At the HSE06 level, the (100) surface of tetragonal In4GaAs5 (I-4m2) (6.4 Å thick film) shows an E_vac − E_VBM of 5.25 eV. According to PBEsol+D3(BJ), the (010) surface of monoclinic K2HSBr (P21/m) (14.4 Å thick film) has an E_vac − E_VBM of 4.86 eV. According to HSE06@PBE, the (11-20) surface of hexagonal MgPbSSe (P-6m2) (7.9 Å thick film) has an E_vac − E_VBM of 5.65 eV. According to r2SCAN, the (100) surface of BaCaCdAsBi (Cmc21) (4.6 Å film) has an E_vac − E_VBM of 2.97 eV. At the HSE06 level, the (100) surface of monoclinic Ba2OHI (C2/m) (18.2 Å thick film) shows an E_vac − E_VBM of 5.34 eV. At the vdW-DF2 level, the (11-20) surface of trigonal Cs2PdTeO6 (P-3m1) (9.6 Å thick film) shows an E_vac − E_VBM of 6.29 eV. At the PBEsol level, the (110) surface of tetragonal CdSn4Se5 (I4/mmm) (11.8 Å thick film) shows an E_vac − E_VBM of 4.06 eV. At the WC level, the (11-20) surface of rhombohedral Sr2AgO2Br (R-3m) (6.0 Å thick film) shows an E_vac − E_VBM of 3.51 eV. At the LDA level, the (100) surface of orthorhombic Sc2S3 (Fddd) (3.7 Å thick film) shows an E_vac − E_VBM of 6.25 eV. At the r2SCAN+rVV10 level, the (101) surface of tetragonal Y2Ti2O5S2 (I4/mmm) (3.7 Å thick film) shows an E_vac − E_VBM of 6.11 eV. At the LDA level, the (11-20) surface of trigonal BaRhO6I (P312) (7.9 Å thick film) shows an E_vac − E_VBM of 5.46 eV. At the LDA level, the (101) surface of tetragonal Al2TeSe4 (I4/m) (9.7 Å thick film) shows an E_vac − E_VBM of 5.80 eV. According to LDA, the (11-20) surface of trigonal InAlAsSb (P3m1) (10.8 Å thick film) has an E_vac − E_VBM of 5.04 eV. According to r2SCAN, the V(Te)^0 defect (3-fold site) in a sheet of Sb2Te5 (35-atom supercell) (remark: doubtful) has an E_vac − E_VBM of 4.85 eV. According to r2SCAN+D3(BJ)-ATM, the (010) surface of orthorhombic KNaC2 (Pnma) (5.4 Å thick film) has an E_vac − E_VBM of 4.33 eV. At the r2SCAN level, the (010) surface of Hg3S2Se (Cmc21) (3.6 Å film) shows an E_vac − E_VBM of 5.54 eV.